DFT results

| Formula | Space group | Case | Functional | Remark | Result |
|---|---|---|---|---|---|
| loss of one O atom from adsorbed CH₃C(CH)O to the Mo(110) surface, leaving CH₃CCH* and O* | - | - | rev-vdW-DF2 | - | C-O distance in the transition state (breaking bond) 1.62 Å; magnitude of the transition state's imaginary frequency (rigid slab) 362 cm-1; net Bader charge on the adsorbate in the transition state -1.61 e; zero-point correction to the forward barrier -0.04 eV |
| bcc Mg | - | - | LAK | not checked against measurements; the lattice has imaginary phonons at 295 K in one or more functionals | ballistic conductance per area (across the (001) plane) 0.790 ×10¹⁵ S/m²; ballistic conductance per area (across the (110) plane) 0.812 ×10¹⁵ S/m²; ballistic conductance per area (across the (111) plane) 0.822 ×10¹⁵ S/m²; ballistic conductance per area (mean over all planes) 0.815 ×10¹⁵ S/m² |
| InGaZnO₄ | P2/m, monoclinic | Ir_Ga defect, Ga and Zn ordered in rows, charge +1, spin 1/2, about Cs symmetry, nucleus: Ga with 5 O at 1.89 to 2.23 Å, 3.16 Å from the atom with the most spin | r2SCAN on HSE06 geometries | the isotropic part lacks core polarization; in a test radical the isotropic part was over 25% off the all-electron value | isotropic ⁶⁹Ga hyperfine coupling a -18.3 MHz; axial ⁶⁹Ga hyperfine coupling b (A∥ = a + 2b) 0.28 MHz |
| e + SnFI₂ → I + SnFI+ + 2e (dissociative ionization, gas phase) | - | - | CCSD(T)//ωB97X-D3(BJ) | not checked against measurements | thermochemical threshold energy at 0 K 9.94 eV |